ωB97X-D3(BJ) run on gaseous NbOF3⁺, doublet, cation of: trifluorooxoniobium finished: Nb–O interatomic distance = 1.870 Å, center–ligand internuclear distance R(Nb–F) = 1.791 Å, minimum bond angle θ(F–Nb–F) = 107 deg, largest ∠F–Nb–F = 113 deg, min ∠F-Nb-O = 108 deg, widest F–Nb–O angle = 109 deg
B3LYP-D4/C-PCM run on intermediate in the aqueous cleavage of the Nb-O bond of NbO(OH)2-ONbO(OH)2 (a cluster model of Nb2O5) by HF with H3O⁺, 3 further explicit waters, etchant at 1 mol/L, its parts already together, a path on which the metal first binds the new group; at this point: with the bond whole and a new group other than water on the metal finished: Nb(central)–O(leaving) bond length = 2.073 Å, new Nb–F bond length = 1.933 Å, angle between the newly formed bond and the leaving-group bond = 155 deg
ωB97X-D3(BJ) run on gaseous Nb(O)H⁻, quartet, anion of: hydridooxoniobium (remark: a ground state's spin is unsure) finished: Nb–O interatomic distance = 1.719 Å, Nb–H interatomic distance = 1.908 Å, H-Nb-O bond angle = 119 deg
ωB97X-D3(BJ) run on gaseous NbO(NH2)⁻, quartet, anion of: amidooxoniobium (remark: a ground state's spin is unsure) finished: Nb–O interatomic distance = 1.734 Å, Nb–N interatomic distance = 2.080 Å, N-Nb-O bond angle = 127 deg
B3LYP-D4/C-PCM run on third intermediate in the aqueous cleavage of the Nb-O bond of NbO(OH)2-ONbO(OH)2 (a cluster model of Nb2O5) by HF2⁻, 3 further explicit waters, etchant at 1 mol/L, a path on which the metal first binds the new group; at this point: with the bond whole and a new group other than water on the metal finished: Nb(central)–O(leaving) bond length = 2.101 Å
B3LYP-D4/C-PCM run on the second transition state in the aqueous cleavage of the Nb-O bond of NbO(OH)2-ONbO(OH)2 (a cluster model of Nb2O5) by H2O2 (keeping its O-O bond), 3 further explicit waters, etchant at 1 mol/L, a path on which the metal first binds the new group; at this point: H transfer finished: Nb(central)–O(leaving) bond length = 2.138 Å, imaginary frequency (absolute value) = 445 cm-1
ωB97X-D3(BJ) run on gaseous NbO2F⁻, doublet, anion of: fluorodioxoniobium finished: center–ligand internuclear distance R(Nb–O) = 1.748 Å, Nb–F interatomic distance = 1.959 Å, F-Nb-O bond angle = 117 deg, ∠O–Nb–O = 112 deg
ωB97X-D3(BJ) run on gaseous NbOBr2⁻, triplet, anion of: dibromooxoniobium finished: Nb–O interatomic distance = 1.707 Å, center–ligand internuclear distance R(Nb–Br) = 2.571 Å, ∠Br–Nb–Br = 122 deg, Br-Nb-O bond angle = 119 deg
ωB97X-D3(BJ) run on gaseous Nb(OH)2, name: dihydroxoniobium finished: center–ligand internuclear distance R(Nb–O) = 1.896 Å, ∠O–Nb–O = 179 deg
ωB97X-D3(BJ) run on the transition state of the gas-phase silylation Nb(CH3O)5 + SiH4 → Nb(CH3O)4(SiH3) + CH3OH, singlet path finished: r(Nb–O) for the bond being broken = 2.15 Å, Mayer bond order for the Nb-O bond being cleaved = 0.45, r(H–Si) for the bond being broken = 1.86 Å, Mayer bond order for the H-Si bond being cleaved = 0.40, d(Nb–Si) of the forming bond = 2.96 Å, Mayer bond order between the bond-forming Nb and Si atoms = 0.49
PBE0-D3(BJ) run on gaseous NbO(NEt2)3 finished: Nb-O internuclear separation (center-ligand) = 1.705 Å, d_min(Nb-N), central atom to ligand = 1.988 Å, longest Nb-N bond length, centre to ligand = 2.001 Å, intrinsic atomic orbital charge on the central Nb = 1.48 e, QTAIM atomic charge q(Nb) at the central atom = 2.49 e
B3LYP-D4/C-PCM run on second transition state for Nb–O bond breaking in Nb2O5 wet etching by aqueous F⁻ (cluster model NbO(OH)2-ONbO(OH)2), 3 further explicit waters, etchant at 1 mol/L, a path on which the metal first binds the new group; at this point: Nb-O breaks finished: Nb(central)–O(leaving) bond length = 3.149 Å, imaginary frequency (absolute value) = 80 cm-1